First-principles data

glassy In2O3, In atom (bonded to 6 O; to 5 O without the defect; 2.98 Å from the defect) at interstitial H (charge -1; as a hydroxyl; nearest metals In at 2.3 Å, In at 2.6 Å, In at 2.7 Å, In at 2.9 Å and In at 3.0 Å); r²SCAN (remark: not checked against measurements; a learned potential made the glass; metals trap two of the electrons, and in HSE06 such forms are almost never as stable as charge +1; includes a lasting rearrangement of the glass; without the cell's charged background, about 0.2 eV higher per unit of positive charge; with the core hole its sign may differ); initial-state chemical shift of the In 1s binding energy from its mean in the defect-free film -0.13 eV; initial-state ΔBE(In 1s) vs. the same atom without the defect -0.38 eV
Zn2SnO4 (P4122) doped to 3.1×10²¹ cm⁻³ with Ta on the Zn sublattice (12.5% of sites), periodic supercell, dopant charge state q = 0, site next to 6 O, undoped r2SCAN cell parameters, site point group 1, SOC not included; TASK on r²SCAN geometries (remark: not checked against measurements; its carriers are neither clearly free nor bound); calculated average energy above EV of the second-lowest majority-spin defect band in the gap 2.01 eV; calculated E − EV at the bottom of the second-lowest majority-spin in-gap impurity band 1.36 eV; calculated E_top − E_VBM of the second-lowest majority-spin impurity band in the gap 2.35 eV; occupation of the second-lowest majority-spin in-gap impurity band 100 %; localisation on Ta of the next-to-lowest majority-spin impurity band in the gap 9 %; weight of the second-lowest majority-spin in-gap impurity band on the atoms neighboring Ta 42 %
amorphous multicomponent oxide with In, Ga and Zn cations in a mole ratio of 1:1:4, hydroxyl's H at interstitial H (charge -1; with two electrons trapped on metals); HSE06 on r²SCAN geometries (remark: such values missed their lab check, which had only other elements; a learned potential made the glass; most sites may ionize in a larger cell; some sites aren't minima in HSE06; some sites include a lasting rearrangement of the glass; most sites are probably less stable than at charge +1); absolute ²H quadrupole coupling constant C_Q, averaged over 26 sites 0.241 MHz; lowest absolute value of C_Q(²H) across 26 sites 0.142 MHz; maximum magnitude of the ²H quadrupolar coupling constant C_Q over 26 sites 0.314 MHz; standard deviation (1σ) of the magnitude of the ²H quadrupolar coupling constant C_Q over 26 sites 0.050 MHz; mean magnitude of the ²H quadrupolar coupling constant C_Q over the 5 sites whose O is bonded to 1 Ga and 2 Zn 0.236 MHz; mean magnitude of the ²H quadrupolar coupling constant C_Q over the 3 sites whose O is bonded to 1 In and 1 Zn 0.249 MHz
isolated W adatom at the A step of stepped Zr(0001) (square microfacet); PBEsol (remark: the same calculation in r2SCAN+rVV10 missed its lab check on metal adatoms; the adatom is metastable, as it's lower once it enters or rearranges the surface); E_ads at the step foot (vs. free atom, negative = bound) -7.781 eV